Computed values

HSE06-D3(BJ)//r2SCAN+rVV10 run on α-cristobalite SiO2(101) surface with 4.9 single silanol groups/nm², reaction O-H* + SnMe4 → O-SnMe3* + CH4 (first ligand exchange), 1.63 nm² surface cell finished: vacuum-referenced LUMO level of the slab after the step and desorption of any gaseous product = -1.08 eV